Simulation summary

According to r²SCAN, an O vacancy near the SiO$_{2}$/strained-Si$_{0.5}$Ge$_{0.5}$(001) interface, strain set by Si (0.1 Å into the amorphous SiO2 from interface 1, total charge +1, reaction: among the atoms of Si-H-Si, a step that breaks Si-H and forms Si-Si and O-H) (remark: one path at one site in one model; a more direct path may be much lower; more than one step, with one saddle converged; not checked against measurements) has a forward barrier height of 1.88 eV and a reverse activation energy of 1.02 eV.
According to RPBE, a Si dangling bond (backed by one Ge, one O and one Si) near the interface of HfO$_{2}$/SiO$_{2}$ on Si$_{0.5}$Ge$_{0.5}$(001) strained to Si (0.4 Å into the Si0.5Ge0.5 from interface 4, the lower (001) face of Si0.5Ge0.5 against SiO2, total charge 0, reaction: Si-H + HF → Si-F + H2) (remark: one path at one site in one model; not checked against measurements) has a forward barrier height of 1.46 eV, a reverse activation energy of 2.36 eV and a ΔE$_{rxn}$ of -0.90 eV.
At the r²SCAN+rVV10 level, a vacant O site near the interface of Al-doped HfO$_{2}$/SiO$_{2}$ on Si(001) (0.2 Å into the amorphous HfO2 from interface 3, the second interface of SiO2 with HfO2, total charge 0, reaction: the O vacancy + H2 → 2 H on its cations) (remark: one path at one site in one model; may include a change elsewhere in the stack; not checked against measurements) shows a forward barrier height of 0.36 eV, a reverse activation energy of 0.32 eV and a ΔE$_{rxn}$ of 0.04 eV.
At the HISS level, an O vacancy in the interface region of SiO$_{2}$ on Si(001), model 3 (5.7 Å into the amorphous SiO2 from interface 1, total charge +1, reaction: Si-H-Si → Si-Si + H on a nearby anion) (remark: one path at one site in one model; not checked against measurements) shows a forward barrier height of 2.76 eV, a reverse activation energy of 1.88 eV and a ΔE$_{rxn}$ of 0.88 eV.
At the HSE06 level, a threefold-coordinated Si atom with one dangling bond and three O neighbours, near the interface between SiO$_{2}$ and Si$_{0.75}$Ge$_{0.25}$(110) strained to the Si lattice (4.3 Å into the amorphous SiO2 from interface 2, total charge 0, reaction: Si-H + HF → Si-F + H2) (remark: one path at one site in one model; not checked against measurements) shows a forward barrier height of 1.71 eV.